Relaxed structures from a DFT study of the aqueous cleavage of the Si-Ge bond of Si(GeH3)(OH)2-GeH3 (a cluster model of SiGe) by OH⁻; 6 further explicit waters

They can include metastable forms and fragments. Learned potentials proposed many of the starting structures.

The reactants' complex (2 Ge, 21 H, 9 O and 1 Si atoms, charge -1, singlet), relaxed in B3LYP-D4 in a continuum of water:
33
pbc="F F F"
O 0.915 0.437 -1.56
Si 1.491 -0.127 -0.093
O 0.322 -0.329 0.996
Ge 3.071 1.552 0.576
Ge 2.589 -2.237 -0.469
O -1.252 -0.921 -2.465
O 0.929 -1.836 3.128
O -2.892 1.299 -2.074
O -1.676 -1.82 0.137
O -0.666 2.753 -1.141
O -3.453 0.313 0.488
O -1.239 1.743 1.404
H 0.168 -0.089 -1.961
H -1.447 -1.403 -1.629
H 3.781 1.165 1.896
H 4.185 1.786 -0.472
H 2.392 2.922 0.822
H 3.142 -2.838 0.847
H 1.618 -3.294 -1.055
H 3.786 -2.149 -1.447
H -0.894 -1.31 0.515
H -1.878 -0.156 -2.438
H 1.638 -2.417 2.813
H -2.151 1.9 -1.83
H -3.208 0.967 -1.201
H 0.711 -1.267 2.337
H -1.644 -2.703 0.535
H -0.878 2.567 -0.198
H -0.031 2.04 -1.368
H -2.787 0.891 0.923
H -2.974 -0.541 0.399
H -1.061 2.142 2.268
H -0.607 0.959 1.318

The products' complex (2 Ge, 21 H, 9 O and 1 Si atoms, charge -1, singlet), relaxed in B3LYP-D4 in a continuum of water:
33
pbc="F F F"
O 0.57 0.471 -0.462
Si 1.273 -0.823 0.169
O 2.035 -1.788 -0.94
Ge 2.98 -0.175 1.72
Ge -3.053 -1.987 -0.87
O -1.374 1.645 0.942
O -1.702 -0.548 2.477
O 1.83 2.784 -0.221
O 0.544 -2.186 -3.213
O 0.383 3.624 1.938
O -0.504 0.3 -2.848
O 0.199 -1.821 0.95
H -0.888 2.379 1.377
H -1.918 -2.804 -1.507
H 2.393 0.634 2.904
H 4.06 0.736 1.082
H 3.742 -1.367 2.352
H -3.277 -2.455 0.578
H -4.348 -2.203 -1.676
H -2.692 -0.494 -0.879
H -0.672 1.2 0.384
H -2.544 -0.95 2.21
H -1.661 0.312 1.976
H 1.388 1.888 -0.343
H 2.752 2.58 -0.004
H 1.526 -1.994 -1.766
H 0.091 -1.303 -3.168
H 0.108 4.539 1.78
H 0.969 3.396 1.171
H -0.111 0.391 -1.922
H -0.153 -2.829 -3.01
H -0.484 -1.388 1.52
H -1.46 0.237 -2.702

An intermediate (2 Ge, 21 H, 9 O and 1 Si atoms, charge -1, singlet), relaxed in B3LYP-D4 in a continuum of water:
33
pbc="F F F"
O 1.251 0.783 -1.559
Si 1.408 -0.528 -0.468
O 0.328 -0.615 0.835
Ge 2.866 1.004 0.949
Ge 3.258 -2.1 -0.656
O 0.358 -1.589 -1.44
O -2.264 -1.097 -1.875
O -2.855 1.503 -1.074
O -2.225 -1.839 0.735
O -0.422 2.783 -0.524
O -3.282 0.611 1.576
O -0.714 1.59 2.003
H 0.751 0.546 -2.357
H 0.786 -1.961 -2.224
H 3.524 0.323 2.202
H 4.129 1.571 0.209
H 2.262 2.308 1.582
H 3.23 -3.053 -1.886
H 4.656 -1.423 -0.679
H 3.293 -3.038 0.583
H -0.469 -1.18 0.728
H -1.281 -1.211 -1.81
H -2.433 -0.146 -1.675
H -2.007 1.993 -0.956
H -3.1 1.238 -0.158
H -2.369 -1.701 -0.238
H -2.463 -2.76 0.916
H -0.475 2.529 0.423
H 0.223 2.143 -0.901
H -2.441 1.02 1.878
H -3.024 -0.318 1.386
H -0.245 1.834 2.814
H -0.254 0.78 1.656

An intermediate (2 Ge, 21 H, 9 O and 1 Si atoms, charge -1, singlet), relaxed in B3LYP-D4 in a continuum of water:
33
pbc="F F F"
O 0.651 0.899 -1.644
Si -0.832 0.474 -1.064
O -1.311 -0.859 -1.887
Ge -2.477 2.165 -1.4
Ge -3.334 0.566 2.376
O -0.632 0.16 0.553
O 1.715 1.011 1.83
O 0.462 -2.909 -1.678
O 0.422 -2.428 1.095
O 2.935 -1.383 1.034
O 2.114 2.669 -0.281
O 2.546 -1.181 -1.736
H 1.162 1.619 -1.176
H -0.724 -1.66 -1.869
H -2.166 3.399 -0.529
H -2.502 2.623 -2.874
H -3.889 1.669 -1.032
H -4.703 -0.131 1.935
H -3.964 2.03 2.508
H -3.488 0.206 3.926
H 0.382 -2.797 0.187
H 0.841 0.734 1.475
H 2.284 0.23 1.65
H 0.503 -3.66 -2.288
H 1.304 -2.393 -1.8
H -0.006 -1.549 1
H 2.08 -1.875 1.145
H 3.61 -1.906 1.492
H -1.455 0.258 1.145
H 1.667 3.512 -0.107
H 2.046 2.157 0.567
H 1.943 -0.404 -1.761
H 2.817 -1.244 -0.793
